PBEsol run on Y2InP (R-3m) finished: density of states within about 0.2 eV of the Fermi level = 0.512 states/eV per atom, mean Fermi velocity = 4.595 10⁵ m/s, shear modulus (Hill average) = 30.48 GPa, Young's modulus (Hill average) = 78.92 GPa, elastic constant C11 = 115.6 GPa, elastic constant C12 = 34.77 GPa
SevenNet-0+D3(BJ) (machine-learned potential) run on Ba2ZnCdO2S2 (Cm, no. 8) finished: shear modulus (Hill average) = 19.63 GPa, Young's modulus (Hill average) = 52.73 GPa, highest zone-centre vibration of the computed cell = 523.8 cm⁻¹, energy of mixing from BaCdOS and BaZnOS in the P63mc structure = -0.327 meV/atom, Poisson's ratio (Hill average) = 0.343, longitudinal speed of sound in a polycrystal = 4.057 km/s
r2SCAN run on RbNaMg2P2 (P4mm, no. 99), neutral phosphorus vacancy (site 1 of 2), 24-atom supercell, referenced to the pure elements finished: formation energy = 3.86 eV
PBEsol run on LaSnSbO6 (P312, no. 149) finished: calculated smallest direct gap = 3.392 eV